| formula | symmetry | method | result |
|---|---|---|---|
| MgIn₂P₁₂N₂₂ | Pm, #6 | DFT-HSE06 | calculated density 3.20 g cm⁻³; energy relative to competing phases 34 meV atom⁻¹ |
| SrCu₄Zn₂ | P2₁/c, #14 | DFT-r2SCAN | calculated density 7.12 g cm⁻³; energy relative to competing phases 45 meV atom⁻¹; cohesive energy per atom 3.00 eV per atom; density of states at the Fermi level 0.35 per eV per atom |
| FeCoB2 | Pmn21 | DFT-r2SCAN | calculated density 7.23 g cm⁻³; energy relative to competing phases 34 meV atom⁻¹; cohesive energy per atom 5.69 eV per atom; density of states at the Fermi level 0.45 per eV per atom |
| CdGe₂Se₂ | P3̄m1, #164 | r2SCAN+rVV10 | calculated density 5.56 g cm⁻³; energy relative to competing phases 33 meV atom⁻¹; cohesive energy per atom 3.32 eV per atom; density of states at the Fermi level 0.03 per eV per atom |
| Na3V5O14 | P-1 | r2SCAN+rVV10 | calculated density 3.38 g cm⁻³; energy relative to competing phases 20 meV atom⁻¹; cohesive energy per atom 5.60 eV per atom |
| ordered In₀.₅Al₀.₅Te | I4̄2d, #122 | r2SCAN+rVV10 | calculated density 5.01 g cm⁻³; energy relative to competing phases 93 meV atom⁻¹; cohesive energy per atom 3.21 eV per atom |
| Rb₂Ge₂O₃ | R3̄m, #166 | r2SCAN+rVV10 | calculated density 4.31 g cm⁻³; energy relative to competing phases 73 meV atom⁻¹; cohesive energy per atom 4.22 eV per atom |
| Bi2Ti2O7 | P212121 | r2SCAN+rVV10 | calculated density 7.37 g cm⁻³; energy relative to competing phases 23 meV atom⁻¹; cohesive energy per atom 5.65 eV per atom |
| LiCuO2 | I41/amd | r2SCAN+U | calculated density 5.09 g cm⁻³; energy relative to competing phases 36 meV atom⁻¹ |
| KTiPtAuSb2 | R3m | DFT-r2SCAN | calculated density 7.71 g cm⁻³; cohesive energy per atom 3.86 eV per atom; density of states at the Fermi level 0.375 per eV per atom |
| Nb₃V₃O₈ | P2/m, #10 | r2SCAN+U | calculated density 5.93 g cm⁻³; energy relative to competing phases 58 meV atom⁻¹ |
| K11Bi5O12 | Cm | r2SCAN+rVV10 | calculated density 4.70 g cm⁻³; energy relative to competing phases 47 meV atom⁻¹; cohesive energy per atom 3.51 eV per atom |